Simulation summary

With the study of a defect (r2SCAN, against HSE06's band edges), we obtain for Pb on Bi's site in Bi3ScO6 (R-3) a defect formation energy for a midgap Fermi level, minimized over the allowed atomic chemical potentials of -0.02 eV.
With the study of a defect (r2SCAN, against HSE06's band edges, with one trapped carrier's self-interaction removed), we obtain for Ti on V's site in zircon-type ScVO4 (I41/amd) a defect formation energy for a midgap Fermi level, minimized over the allowed atomic chemical potentials of 1.43 eV.
With the study of a defect (r2SCAN, against HSE06's band edges), we obtain for the point defect Mn_In in bixbyite indium sesquioxide (Ia-3, no. 206) a defect formation energy for a midgap Fermi level, minimized over the allowed atomic chemical potentials of -0.42 eV.
With the study of a defect (r2SCAN+rVV10, against HSE06's band edges), we obtain for the point defect H_i in TbBi3Se6 (P2_1/m, no. 11) a defect formation energy for a midgap Fermi level, minimized over the allowed atomic chemical potentials of 1.45 eV and a formation energy of H_i⁺ at the VBM of 0.76 eV.